First-principles data

With r2SCAN+rVV10, we obtain for the band of the bend of OH bonded to Hf and Sn (mixed with the bend of OH bonded to Si; the higher in wavenumber of 2 such; one mode per cell) at the reacting site after the step Sn-O-H* + HfCl4 → Sn-O-HfCl3* + HCl (earlier: SnCl4 binds at O-H and loses Cl as HCl, then H2O replaces the grafted group's Cl with OH, releasing HCl (three times)) on α-cristobalite SiO2(101) with 4.9 single silanols per nm² (1.6 nm² cell) (remark: such values missed their lab check in r2SCAN+rVV10; the product may have lower forms) a wave number (harmonic) of 864 cm⁻¹.

With r2SCAN+rVV10, we obtain for the band of the Al-O stretch of OH bonded to two Al (one mode per cell) at the reacting site after the step O-H* + SiMe3Cl → O-SiMe3* + HCl on hydroxylated α-Al2O3(0001), with 15.3 bridging OH per nm² (1.4 nm² cell) (remark: such values missed their lab check in r2SCAN+rVV10; the product may have lower forms; less sure, as it couples to atoms that were held) a wave number (harmonic) of 665 cm⁻¹.

With GGA-PBEsol, we obtain for the band of the antisymmetric C-H stretch of CH3 bonded to Si (the lower in wavenumber of 2 such; 5 modes per cell) at the reacting site after the step SiMe3(NMe2) → SiMe3* + NMe2* on bare (0001) surface of hexagonal La₂O₃ (in-plane cell area of 1.2 nm²) (remark: such values missed their lab check in r2SCAN+rVV10; the product may have lower forms) an intensity-weighted mean harmonic frequency of 2997 cm⁻¹.

Calculations on the B-B pair (B_Mg–B_Mg) in rock salt MgO (charge -1, C2v symmetry, local vibrational mode: the 3rd highest of 5, shared by the defect's B and B) with HSE06 at r2SCAN's lattice (remark: its lab check passed, but had no case like this) yield a wave number within the harmonic approximation of 954 cm⁻¹.

With r2SCAN+rVV10, we obtain for the band of the antisymmetric Hf-O stretch of O bonded to three Hf and Mo (one mode per cell) at the reacting site after the step MoCl5 → MoCl4* + Cl* on bare monoclinic HfO2(-111) (1.3 nm² cell) (remark: such values missed their lab check in r2SCAN+rVV10; the product may have lower forms; less sure, as it couples to atoms that were held) a wave number (harmonic) of 589 cm⁻¹.

Calculations on the band of the up-and-down vibration of H bonded to three Ru (one mode per cell) at the reacting site after the step Pt(MeCp)Me3 → C9H15Pt* + H* (Pt(MeCp)Me3 dissociates at a C-H bond of the ring's methyl) on Ru(0001)-(2×2)-O (hcp hollow, 1/4 ML) (in-plane cell area of 1.0 nm²) with r2SCAN+rVV10 (remark: such values missed their lab check in r2SCAN+rVV10; the product may have lower forms) yield a wave number (harmonic) of 1216 cm⁻¹ and a harmonic band position after H → D exchange of 864 cm⁻¹.

With rev-vdW-DF2, we obtain for the band of the rock of CH3 bonded to Al (mixed with the rock of CH3 bonded to Ga; the highest in wavenumber of 4 such; one mode per cell) at the reacting site before the step AlMe2* → AlMe* + Me* (earlier: AlMe3 monomer dissociates at its bond to Me) on a-InGaZnO₄, bare surface (in-plane cell area of 1.2 nm²) (remark: such values missed their lab check in r2SCAN+rVV10; one small patch, and a learned potential made the glass) a wave number (harmonic) of 713 cm⁻¹.

Calculations on the Sc-F pair (Sc_Si–Fᵢ) in 4H-CSi (4H polytype, charge -2, Cs symmetry, local vibrational mode: the highest of 4, mostly of atoms other than the defect's F) with PBEsol at r2SCAN's lattice yield a wave number within the harmonic approximation of 1035 cm⁻¹.

Calculations on the band of the wag of GeH2 bonded to Ge and Si (mixed with the bend of SiH bonded to three Si; one mode per cell) at the reacting site after the step Ge2H6(g) → Ge2H5* + H* (at two bonded surface atoms (bare Si and bare Si)) on otherwise H-covered Si(110) (1.3 nm² cell) with rev-vdW-DF2 (remark: the product may have lower forms) yield a wave number (harmonic) of 599 cm⁻¹.

Calculations on the band of the skeletal bend at CH bonded to two C and two Mo (2 modes per cell) at the reacting site after the step RuCp2 → Ru(C5H5)* + C5H5* on clean Mo(110) surface (in-plane cell area of 1.1 nm²) with r2SCAN+rVV10 (remark: such values missed their lab check in r2SCAN+rVV10; the product may have lower forms) yield an intensity-weighted mean harmonic frequency of 570 cm⁻¹ and a harmonic band position after H → D exchange of 498 cm⁻¹.

Calculations on the band of the symmetric N-H stretch of hydrogen-bonded NH2 bonded to Si (one mode per cell) at the reacting site after the step N-H* + RuCp2 → N-Ru(C5H5)* + CpH on β-Si₃N₄(0001) (NH₂: 6.0 nm⁻², NH: 6.0 nm⁻²) (in-plane cell area of 1.5 nm²) with rev-vdW-DF2 (remark: such values missed their lab check in r2SCAN+rVV10; the product may have lower forms) yield a wave number (harmonic) of 3333 cm⁻¹.